formula & symmetry & case & functional & remark & result \\
\hline
orthorhombic dilithium peroxide(001) surface & No. 62 & slab thickness = 12.3 Å & GGA-PBEsol & - & E_surf 1.0 J m-2 \\
monoclinic GaAlP2 & No. 10 & - & HSE06 & - & separation of the closest pair of atoms 2.205 Å \\
monoclinic ZnHgSeTe & No. 5 & - & GGA-PBEsol & - & volume per atom 28 A^3/atom \\
monoclinic InGaS2 & No. 8 & sheet, 3L & PET-OMat-S+D3(BJ) (machine-learned potential) & - & cleavage energy 0.5 J m-2 \\
trigonal LiGaPb2O6(10-10) surface & No. 162 & slab thickness = 18.7 Å & r²SCAN & - & avg. NN distance rNN 1.995 Å; slab thickness d between the centres of the outermost atoms 17.71 Å; separation of the closest pair of atoms 1.890 Å \\
Ag2GeS2Te & Imm2 & (100) surface, 8.3 Å film & HSE06 & - & avg. NN distance rNN 2.355 Å; slab thickness d between the centres of the outermost atoms 6.724 Å; separation of the closest pair of atoms 2.124 Å \\
monoclinic CsSnBiI4Br2 & No. 9 & - & r²SCAN & doubtful: it includes the strain energy of another functional's geometry & mixing energy relative to CsSnBiBr6 and CsSnBiI6 in the P-31c structure -1.352 meV/atom \\
tetragonal Ti2FePdSb2 & No. 122 & - & MACE-MPA-0 (machine-learned potential) & - & incompressibility 141 GPa \\
rhombohedral Na3LaCl6(11-20) surface & No. 148 & slab thickness = 7.0 Å & GGA-PBEsol & - & IP 7.0 eV \\
rhombohedral Sc4Au3Sn & No. 166 & aluminum atom occupying a tin lattice site (AlSn), 1 out of 4 & GGA-PBEsol & - & substitutional energy 0.3 eV \\
tetragonal WRu2Ga(110) surface & No. 123 & slab thickness = 8.4 Å & r²SCAN & - & E_surf 2.4 J m-2 \\
tetragonal BaSr2Zn & No. 99 & neutral vacancy on the zinc sublattice (VZn), periodic cell with 32 atoms & HSE06 & - & electronic density of states near the Fermi level (within about 0.4 eV) 0.916 states/eV per atom \\
InCrS3 & - & sheet & MS0 & - & IP 6.6 eV \\
KZnSb & P-6m2 & - & HSE06 & - & theoretical largest energy gap near the Fermi level 1.216 eV; theoretical highest occupied to lowest unoccupied eigenvalue gap 1.216 eV \\
rhombohedral Cs3K2AuAs2 & No. 166 & neutral gold on the arsenic site (AuAs), 32-atom cell, μi = μi(pure element) & r²SCAN & - & defect formation energy 2.1 eV \\
ScAu & Pm-3m & Y substituting for Sc, 1 in 16 & r²SCAN+SOC & doubtful: it includes the strain energy of another functional's geometry & substitutional energy 0.0 eV \\
monoclinic Y3CoTe(110) surface & No. 11 & slab thickness = 13.8 Å & GGA-PBEsol & - & E_surf 1.2 J m-2 \\
triclinic BaAg2VSe3S & No. 1 & - & PBEsol+DMFT & - & theoretical energy band gap 0.0 eV \\
orthorhombic ScInCrO6 & No. 42 & - & PET-MAD-S 1.6 (machine-learned potential) & - & mixing energy relative to In2CrO6 and Sc2CrO6 in the I-42m structure 13.50 meV/atom \\
monoclinic Y9Sn3PTe5 & No. 5 & large pair separation & HSE06 & - & electronic density of states near the Fermi level (within about 0.4 eV) 0.227 states/eV per atom \\
cubic RuPdAs(110) surface & No. 216 & slab thickness = 12.1 Å & HSEsol+SOC & - & theoretical energy band gap 0.0 eV \\
YSc2O4 & Cmcm & P substituting for O (next to 2 Sc and 2 Y), 1 in 24 & GGA-PBEsol & - & substitutional energy 5.4 eV \\
orthorhombic TaWO4(100) surface & No. 31 & slab thickness = 6.9 Å & HSE06 & doubtful: it includes the strain energy of another functional's geometry & E_surf 1.3 J m-2 \\
hexagonal Sc4ZnN3 & No. 194 & iron atom occupying a zinc lattice site (FeZn), 25% Fe-doped & HSE06 & doubtful & net magnetic moment of the simulation cell (spin only) 2.043 μ_B \\